DFT results

* TlSe-type TlInTe2, shear strain of +4.5% between the [100] and [001] directions: DFT (PBE) average nearest-neighbor distance ⟨dNN⟩ 3.047 Å, shortest Te nearest-neighbour distance 2.858 Å, longest Te bond length in the first coordination shell 2.863 Å
* Zn2SSe (space group Cm), shear strain of +5.4% between the [001] and [010] directions: DFT (PBEsol) average nearest-neighbor distance ⟨dNN⟩ 2.350 Å, shortest Zn nearest-neighbour distance 2.321 Å, longest Zn bond length in the first coordination shell 2.443 Å
* orthorhombic NiGe, shear strain of +4.5% between the [001] and [100] directions: DFT (PBEsol) average nearest-neighbor distance ⟨dNN⟩ 2.325 Å, shortest Ge nearest-neighbour distance 2.291 Å, longest Ge bond length in the first coordination shell 2.541 Å
* cubic spinel Zn2SiO4, fixed Ni2SiO4 cell: DFT (PBEsol) average nearest-neighbor distance ⟨dNN⟩ 1.766 Å, ⟨d⟩ from the Zn site to its 6 NNs 2.057 Å